crystal & space group & system & method & result \\
\hline
tetragonal Mg$_{2}$AuAlTe$_{4}$ & I$\bar{4}$2m & on the lattice of Mg2AgAlTe4 & PBEsol & G$_{H}$ 14.52 GPa; polycrystalline Young's modulus (Hill) 39.21 GPa; elastic stiffness constant C$_{11}$ 56.51 GPa; elastic stiffness constant C$_{12}$ 38.06 GPa; elastic stiffness constant C$_{13}$ 37.09 GPa \\
MnNi6Zn & P4/mmm & - & SevenNet-l3i5 (machine-learned potential) & G$_{H}$ 70.99 GPa; polycrystalline Young's modulus (Hill) 186.5 GPa; elastic stiffness constant C$_{11}$ 279.1 GPa; elastic stiffness constant C$_{12}$ 77.73 GPa; elastic stiffness constant C$_{13}$ 138.1 GPa; elastic stiffness constant C$_{33}$ 233.9 GPa \\
RbNiO6I & P312 & - & LDA+U & G$_{H}$ 29.55 GPa; polycrystalline Young's modulus (Hill) 77.48 GPa; elastic stiffness constant C$_{11}$ 163.1 GPa; elastic stiffness constant C$_{12}$ 79.00 GPa; elastic stiffness constant C$_{13}$ 32.02 GPa \\
orthorhombic TiCr$_{2}$B$_{4}$ & Immm & - & MACE-MPA-0 (machine-learned potential) & G$_{H}$ 213.3 GPa; polycrystalline Young's modulus (Hill) 514.0 GPa; ν$_{VRH}$ 0.205; v$_{L}$ (polycrystal) 10.23 km s⁻¹; transverse elastic wave velocity in the polycrystal 6.235 km s⁻¹; θ$_{D}$ from elastic constants 1007 K \\
tetragonal Nb$_{5}$Ru & P4/mmm & - & MACE-MPA-0 (machine-learned potential) & G$_{H}$ 44.32 GPa; polycrystalline Young's modulus (Hill) 124.4 GPa; elastic stiffness constant C$_{11}$ 320.5 GPa; elastic stiffness constant C$_{12}$ 172.8 GPa; elastic stiffness constant C$_{13}$ 145.9 GPa; elastic stiffness constant C$_{33}$ 356.1 GPa \\
hexagonal CaAl$_{2}$Bi$_{2}$ & P6$_{3}$/mmc & on the lattice of CaIn2Bi2 & HSE06 & G$_{H}$ 20.17 GPa; polycrystalline Young's modulus (Hill) 47.06 GPa; elastic stiffness constant C$_{11}$ 55.21 GPa; elastic stiffness constant C$_{12}$ 10.35 GPa; elastic stiffness constant C$_{13}$ 7.93 GPa; elastic stiffness constant C$_{33}$ 49.50 GPa \\
tetragonal CrNi$_{6}$Si & P4/mmm & - & MACE-MPA-0 (machine-learned potential) & G$_{H}$ 97.60 GPa; polycrystalline Young's modulus (Hill) 251.8 GPa; elastic stiffness constant C$_{11}$ 292.2 GPa; elastic stiffness constant C$_{12}$ 149.3 GPa; elastic stiffness constant C$_{13}$ 159.8 GPa; elastic stiffness constant C$_{33}$ 276.9 GPa \\
rhombohedral LaH$_{2}$I & R$\bar{3}$m & - & PET-OMAD-S+D3(BJ) (machine-learned potential) & G$_{H}$ 24.04 GPa; polycrystalline Young's modulus (Hill) 61.61 GPa; elastic stiffness constant C$_{11}$ 122.9 GPa; elastic stiffness constant C$_{12}$ 56.52 GPa; elastic stiffness constant C$_{13}$ 15.03 GPa; elastic stiffness constant C$_{33}$ 55.40 GPa \\
Mg8SeTe7 & R3m & - & MACE-MPA-0 (machine-learned potential) & G$_{H}$ 12.42 GPa; polycrystalline Young's modulus (Hill) 33.60 GPa; elastic stiffness constant C$_{11}$ 58.21 GPa; elastic stiffness constant C$_{12}$ 29.75 GPa; elastic stiffness constant C$_{13}$ 25.85 GPa; elastic stiffness constant C$_{33}$ 62.91 GPa \\
PbSi4C4Sn & Cm & - & PET-MAD-S 1.6 (machine-learned potential) & G$_{H}$ 87.22 GPa; polycrystalline Young's modulus (Hill) 215.6 GPa; ν$_{VRH}$ 0.236; v$_{L}$ (polycrystal) 6.583 km s⁻¹; transverse elastic wave velocity in the polycrystal 3.869 km s⁻¹; θ$_{D}$ from elastic constants 531.5 K \\
orthorhombic HfNiSi$_{2}$ & Cmcm & - & MACE-MPA-0 (machine-learned potential) & G$_{H}$ 51.55 GPa; polycrystalline Young's modulus (Hill) 138.4 GPa; ν$_{VRH}$ 0.342; v$_{L}$ (polycrystal) 5.071 km s⁻¹; transverse elastic wave velocity in the polycrystal 2.482 km s⁻¹; θ$_{D}$ from elastic constants 340.0 K \\
hexagonal Nb$_{4}$AlGeC$_{2}$ & P$\bar{6}$m2 & - & PET-OMat-S (machine-learned potential) & G$_{H}$ 107.1 GPa; polycrystalline Young's modulus (Hill) 268.1 GPa; elastic stiffness constant C$_{11}$ 300.0 GPa; elastic stiffness constant C$_{12}$ 94.52 GPa; elastic stiffness constant C$_{13}$ 134.6 GPa; elastic stiffness constant C$_{33}$ 295.1 GPa \\
cubic PdTe$_{2}$ & Pa$\bar{3}$ & - & r2SCAN & G$_{H}$ 22.85 GPa; polycrystalline Young's modulus (Hill) 62.38 GPa; elastic stiffness constant C$_{11}$ 107.8 GPa; elastic stiffness constant C$_{12}$ 61.57 GPa; elastic stiffness constant C$_{44}$ 22.67 GPa; ν$_{VRH}$ 0.365 \\
kotulskite (PdTe) & - & - & MACE-MPA-0 (machine-learned potential) & G$_{H}$ 15.78 GPa; polycrystalline Young's modulus (Hill) 44.67 GPa; elastic stiffness constant C$_{11}$ 114.2 GPa; elastic stiffness constant C$_{12}$ 85.68 GPa; elastic stiffness constant C$_{13}$ 71.32 GPa; elastic stiffness constant C$_{33}$ 108.3 GPa \\
Cs2LiMnH6 & P-3m1 & - & PET-OMat-S (machine-learned potential) & G$_{H}$ 11.01 GPa; polycrystalline Young's modulus (Hill) 27.24 GPa; elastic stiffness constant C$_{11}$ 34.33 GPa; elastic stiffness constant C$_{12}$ 11.08 GPa; elastic stiffness constant C$_{13}$ 2.19 GPa; elastic stiffness constant C$_{33}$ 57.18 GPa \\
cubic Al$_{3}$S$_{4}$ & P$\bar{4}$3m & - & MACE-MPA-0 (machine-learned potential) & G$_{H}$ 20.72 GPa; polycrystalline Young's modulus (Hill) 55.59 GPa; ΔE relative to C2/m -9.31 meV per atom; ν$_{VRH}$ 0.341; v$_{L}$ (polycrystal) 6.000 km s⁻¹; transverse elastic wave velocity in the polycrystal 2.945 km s⁻¹ \\